Computed values

Formula, System, Method, Remark, Result
sapphire (Al2O3), "Mn replacing Al, +1 charge state, S = 3/2, symmetry close to C3", r²SCAN on HSE06 geometries, -, total spin population on the Al atoms 0.03 electrons; total spin population on the Mn atoms 2.82 electrons; total spin population on the O atoms 0.15 electrons
AlN, "N–Si defect pair (N_{i}–Si_{Al}), -1 charge state, S = 1/2, symmetry close to C1", HSE, this charge is never the stable one, total spin population on the Al atoms 0.29 electrons; total spin population on the N atoms 0.39 electrons; total spin population on the Si atoms 0.32 electrons